Computed values

3-monolayer-thick WSe2 film stacked as AbA BaB AbA, stacking sequence read from the bottom up, capital letters denote anions
functional: HSE06-D3(BJ) on r²SCAN+rVV10 geometries
remark: not checked against measurements
electrostatic potential step (vacuum above minus below): 0.0 mV
out-of-plane 2D polarization (positive upward): 0.000 pC/m

MoSSe monolayer stacked on a MoSe2 monolayer in the AbA CaC configuration with its S-Mo-Se planes running upward, stacking order: bottom → top, anions: uppercase, in-plane lattices: strained to match
functional: optB86b-vdW
remark: not checked against measurements
electrostatic potential step (vacuum above minus below): 687.6 mV
interlayer shear mode of rigid layers: 17.7 cm-1
interlayer breathing mode of rigid layers: 31.1 cm-1

monolayer WS2 on bilayer MoS2 with the bottom-to-top stacking sequence AbA BaB AcA, stacking order: bottom → top, anions: uppercase, in-plane lattices: strained to match
functional: HSE06-D3(BJ) on r²SCAN+rVV10 geometries
remark: not checked against measurements
electrostatic potential step (vacuum above minus below): -25.2 mV
out-of-plane 2D polarization (positive upward): -0.223 pC/m

a parallel bilayer of H-MoTe2 in AbA BcB stacking, under a vertical pressure of 1 GPa, sites lettered from the bottom, anions in capitals
functional: HSE06-D3(BJ) on r²SCAN+rVV10 geometries
remark: not checked against measurements
electrostatic potential step (vacuum above minus below): -67.9 mV